Computed values

formula  functional  remark  energy of the substitutional H above the most stable state of H there [eV]  energy of the interstitial H above the most stable state of H there [eV]
H diffusion along the (11-23)[1-100] symmetric tilt grain boundary in hcp Ru  RPBE  the same calculation in r2SCAN missed its lab check  1.25  0.00
H diffusion along the Σ17 (530)[001] symmetric tilt grain boundary in bcc Mo  RPBE  the same calculation in r2SCAN missed its lab check  1.23  0.00